LDA predicts that silicon at the aluminum position in Zn7Al in Fm-3m, No. 225 (1-in-4 replacement) (remark: doubtful: it includes the strain energy of another functional's geometry) has a substitution energy of 0.55 eV.
r²SCAN gives arsenic at the germanium position (site 4 of 6) in ordered Sn0.2Ge0.6Si0.2 in Cm, No. 8 (1-in-18 replacement) a substitution energy of 0.62 eV.